DFT results

With WC, we obtain for Hf2NiAu in P4mm (keeping the Ti2NiAu lattice) an electronic density of states near the Fermi level (within about 0.2 eV) of 0.521 states/eV per atom and an average Fermi velocity of 4.401 10⁵ m/s. Calculations on MoNbS2Se2 in P-6m2 with r2SCAN+D3(BJ) yield an incompressibility of 54 GPa. Calculations on ordered Sn0.5Ge0.5S in Pm with r2SCAN+rVV10 yield a lowest optical phonon frequency at Γ (imaginary shown as negative) of 80.24 cm⁻¹, an average lattice thermal conductivity at room temperature of 2.719 W/(m K) and an isotropic average of the lattice thermal conductivity tensor at room temperature in the absence of isotopic disorder of 2.768 W/(m K). Calculations on TlNbO3 in R3m with r2SCAN+D3(BJ) (remark: without LO-TO splitting) yield a highest optical phonon frequency at Γ of 600 cm⁻¹.